Calculated properties

HSE06 predicts that a nearest-neighbor N(O)–Mg(Hf) pair in o-hafnium(IV) oxide (Pca2₁, no. 29) (in its lowest form at each charge) (remark: the supercell may bias an open shell's anisotropy; not checked against measurements) has a (+3/+2) charge transition level above the VBM at -1.5% hydrostatic volume change of 1.178 eV, a (+3/+2) charge transition level above the VBM at +1.5% hydrostatic volume change of 1.338 eV, a Fermi level above EV at which the stable charge state changes between +3 and +2, with -2% biaxial strain in the (001) plane of 1.125 eV, a Fermi level above EV at which the stable charge state changes between +3 and +2, with +2% biaxial strain in the (001) plane of 1.370 eV, a defect level E(+3/+2) − Ev, uniaxially stressed along [100] to -1% strain of 1.211 eV and a defect level E(+3/+2) − Ev, uniaxially stressed along [100] to +1% strain of 1.306 eV.